## LiNbTeO6 (space group R3)
DD-RSH-CAM results
calculated minimum direct band gap: 5.233 eV

## rock-salt BaTe (space group Fm-3m), at 1 GPa
GW (G0W0@PBE) results
calculated minimum direct band gap: 2.772 eV